Simulation summary

- CaLaRh4Ge4 [P4/mmm]: r²SCAN reflectance (450 nm) 44 %, reflectance (550 nm) 45 %, reflectance (633 nm) 49 %, reflectance (650 nm) 49 %
- Ni6Si2B [P-62m]: r²SCAN reflectance (450 nm) 48 %, reflectance (550 nm) 52 %, reflectance (633 nm) 51 %, reflectance (650 nm) 51 %